Task: estimate the r2SCAN+rVV10 result for Cd2TeS [I-42d, #122] (temperature: 300).
Answer: κL along c at 300 K (r2SCAN-BTE) 3.81 W/(m K)